Sr₂SnHfO₆ (space group Fm3̄m, cubic) | PBE | V/N 14.0 A^3/atom
SnGeSb2Te5 (space group Cm), -1% biaxial strain in the (010) plane | LDA | energy relative to the unstrained structure 1.855 meV/atom | mean biaxial stress (tension positive) -0.995 GPa
RuMo₄ (space group I4/mmm, tetragonal) | PBE | formation energy from the elements 0.21 eV/atom
TaWCN (space group P3m1, trigonal) | PBE | total density of states (TDOS) at EF 0.190 states/eV per atom